We ran TASK on an ultrathin sheet of CaTlSCl (space group R3m) (1 layer) (remark: doubtful) and found that its ionization potential is 7.4 eV.

We ran HLE17 on an ultrathin sheet of ZrSHBr (remark: doubtful) and found that its ionization potential is 8.4 eV.

When an ultrathin sheet of Zr2TiS6 (space group C2/m) (1 layer) is calculated with vdW-DF-cx, the ionization potential is 6.2 eV.

When the (11-20) surface of In3Al2Sb5 (space group R3m) (4.5 Å film) is calculated with WC, the ionization potential is 4.8 eV.

When an ultrathin sheet of PdCl2 is calculated with HISS, the ionization potential is 8.4 eV.

When the (100) surface of ramsdellite TiO2 (space group Pnma) (4.7 Å film) is calculated with GGA-PBEsol, the ionization potential is 8.1 eV. In the lab, TiO2 (phase not stated) shows an ionisation energy of 7.3 eV.

When the (100) surface of In2GaAlTe4 (space group C2) (10.5 Å film) is calculated with HISS (remark: doubtful: the cells may differ in a second way, such as a distortion that only some of them made, so their differences needn't come from the stated change), the ionization potential is 5.6 eV.

When an ultrathin sheet of Sb2SSe2 (space group R3m) (3 layers) is calculated with PBEsol+D3 (remark: doubtful), the ionization potential is 6.0 eV.

We ran GGA-PBEsol on the LiCaGaF6 (11-20) surface (space group P312) (7.6 Å film) and found that its ionization potential is 8.5 eV.

When an ultrathin sheet of HfSn2S6 is calculated with GGA-PBEsol, the ionization potential is 6.8 eV.

We ran HSE on a neutral Br vacancy in a sheet of CdMn2Br6 (36-atom cell) and found that its ionization potential is 3.5 eV.

We ran r2SCAN+D3(BJ) on an ultrathin sheet of InSiS3 (space group C2/m) (2 layers) and found that its ionization potential is 6.3 eV.

When the (110) surface of ZrMoO4 (space group I41/amd) (3.5 Å film) is calculated with HISS, the ionization potential is 5.1 eV.

We ran rVV10 on a sheet of InSb5Se4Te5 (space group Cm) (1 layer) (remark: doubtful) and found that its ionization potential is 5.2 eV.

We ran HSE12 on the CsIBr2 (10-10) surface (space group R-3m) (14.8 Å film) and found that its ionization potential is 6.8 eV.

We ran mTASK on the BaCoTe2O8 (100) surface (space group C2/m) (8.5 Å film) (remark: doubtful) and found that its ionization potential is 5.6 eV.

When the Rb2LiRhH6 (11-20) surface (space group P-3m1) (8.9 Å film) is calculated with TM, the ionization potential is 4.3 eV.

We ran DFT-LDA on a sheet of InSbSe3 and found that its ionization potential is 5.4 eV.

We ran MS0 on the Mg5Se4Te (100) surface (space group I-4m2) (6.4 Å film) and found that its ionization potential is 5.6 eV.

We ran r²SCAN on the In2GaAsSb2 (100) surface (space group I-4m2) (11.0 Å film) and found that its ionization potential is 4.7 eV.

When the (100) surface of rutile GeO2 (space group P42/mnm) (6.6 Å film) is calculated with DFT-LDA, the ionization potential is 8.7 eV.

We ran HSEsol on the (10-10) surface of MgZn2F6 (space group P-31m) (8.8 Å film) and found that its ionization potential is 9.4 eV.

When the Ag2HgGeS3Se (010) surface (space group Cm) (7.9 Å film) is calculated with HISS+SOC, the ionization potential is 7.1 eV.

When the Hg3Zn2Te5 (100) surface (space group I-4m2) (6.7 Å film) is calculated with HSE, the ionization potential is 5.4 eV.

We ran DFT-LDA on the (100) surface of CaB2C2 (space group I4/mcm) (5.3 Å film) and found that its ionization potential is 5.0 eV.

We ran GGA-PBEsol on the Ag2SnTe3 (110) surface (space group Cmc2_1) (13.5 Å film) and found that its ionization potential is 4.9 eV.

We ran HSE on the γ-TeO2 (100) surface (space group P2_12_12_1) (6.4 Å film) and found that its ionization potential is 7.2 eV.

When an ultrathin sheet of Th2S2SeH2 is calculated with HSE12, the ionization potential is 8.1 eV.

We ran vdW-DF2 on the Cd3Zn2S3Te2 (010) surface (space group Cm) (6.3 Å film) and found that its ionization potential is 5.9 eV.

When the (010) surface of Al5PAsSb3 (space group Imm2) (8.4 Å film) is calculated with r2SCAN+D3(BJ), the ionization potential is 5.1 eV.

We ran r²SCAN on the Mg2CdZn2S5 (100) surface (space group I-4m2) (5.9 Å film) and found that its ionization potential is 6.1 eV.

We ran GGA-PBEsol on the InAl5As6 (100) surface (space group C2) (12.2 Å film) and found that its ionization potential is 5.3 eV.